Calculated properties

27-nm-thick silicon with 4×10²⁰ P atoms/cm³ on a wafer with 1×10¹⁸ B atoms/cm³ following heat treatment at 1250 °C for 0.007 s by r2SCAN solubility by mass action in a pair-diffusion simulation => active dopant concentration at zero depth 30.5 10¹⁹ cm⁻³